PBE run on HfTi2N3 (#164), point defect V(Hf) (q = 0), simulation box of 24 atoms finished: electronic DOS in a window of about ±0.4 eV centered on the Fermi energy = 0.355 states/eV per atom
rVV10 run on Co3In2S2 (R-3m) (remark: doubtful) finished: electronic DOS in a window of about ±0.4 eV centered on the Fermi energy = 0.687 states/eV per atom